With BEEF-vdW on rescaled rev-vdW-DF2 geometries, we obtain for H diffusing outward at the Ru(0001) surface (15.7 H/nm² adlayer (9/cell), weakest-bound atom, 2.15–4.3 Å deep → subsurface ≤ 2.15 Å deep, most stable site of each range, rest on the surface) (remark: not checked against measurements; not the effective barrier, as the route passes a lower minimum that would trap the atom) an E$_{TS}$ − E$_{IS}$ without zero-point energy of 0.65 eV.

With RPBE on rescaled rev-vdW-DF2 geometries, we obtain for sulfur in-diffusion at the stepped Ir(211) surface (1.4 S nm⁻², initial state: lowest-energy site ≤ 2.15 Å deep, final state: lowest-energy site 2.15–4.3 Å deep) (remark: not checked against measurements; a host atom moved far off its site; the saddle leads to a state with a displaced host atom; not the effective barrier, as the route passes a lower minimum that would trap the atom) an E$_{TS}$ − E$_{IS}$ without zero-point energy of 3.05 eV.